Task: estimate the r²SCAN result for Sc$_{2}$PbO$_{2}$ (103) (space group No. 139).
Answer: work function 3.7 eV

Task: estimate the r²SCAN result for Al$_{2}$PtLi (331) (space group No. 225).
Answer: work function 3.7 eV

Q: What does r²SCAN give for BeRuSi (100) (space group No. 43)?
A: The work function is 4.5 eV.

Q: What does r²SCAN give for the (211) surface of Mg5Cd2Ga (space group I4/mcm)?
A: The work function is 3.6 eV.

Q: What does GGA-PBEsol give for the (312) surface of LiSc2Zn4Al (space group P4/mmm)?
A: The work function is 3.7 eV.

Task: estimate the GGA-PBEsol result for Cu$_{3}$Ir$_{2}$ (01$\bar{1}$8) (space group No. 166).
Answer: work function 5.0 eV

Q: What does r²SCAN give for the (11-20) surface of Co7Pt6 (space group R-3m)?
A: The work function is 4.7 eV.

Q: What does r²SCAN give for SnPd$_{2}$Li (111) (space group No. 225)?
A: The work function is 3.2 eV.